Computed values

r²SCAN+rVV10 gives amorphous Si95La5 oxide (remark: a learned potential made the glass; the cells have voids) a high-frequency relative permittivity (ε∞) of 2.20 and an εs of 4.28.
r²SCAN+rVV10 gives indium tin oxide glass (In0.66Sn0.34O1.67) (remark: a learned potential made the glass) a high-frequency relative permittivity (ε∞) of 4.39 and an εs of 16.1.
r²SCAN+rVV10 gives Si-Sr-O-N glass (cation ratio Si:Sr = 94:6, N/(N+O) = 0.67) (remark: a learned potential made the glass) a high-frequency relative permittivity (ε∞) of 3.45 and an εs of 7.81.
r²SCAN+rVV10 predicts that Si-Zr-O-N glass (cation ratio Si:Zr = 93:7, N/(N+O) = 0.2) (remark: a learned potential made the glass; the cells have voids) has a high-frequency relative permittivity (ε∞) of 2.66 and an εs of 5.33.
r²SCAN+rVV10 gives Ga–Ge–Se glass (28 at.% Ga, 28 at.% Ge and 44 at.% Se) (remark: a learned potential made the glass) a high-frequency relative permittivity (ε∞) of 11.6 and an εs of 19.8.
r²SCAN+rVV10 gives Hf-Lu-Sr-O-N glass (cation ratio Hf:Lu:Sr = 85:9:6, N/(N+O) = 0.5) (remark: a learned potential made the glass) a high-frequency relative permittivity (ε∞) of 5.86 and an εs of 25.3.
r²SCAN+rVV10 predicts that SiCN glass (atomic ratio Si:C:N = 46:20:34, mass density 2.993 g cm⁻³) (remark: a learned potential made the glass) has a high-frequency relative permittivity (ε∞) of 5.58 and an εs of 10.2.
r²SCAN+rVV10 gives zinc indium gallium oxide glass (Zn0.65In0.3Ga0.05O1.175) (remark: a learned potential made the glass) a high-frequency relative permittivity (ε∞) of 4.39 and an εs of 14.1.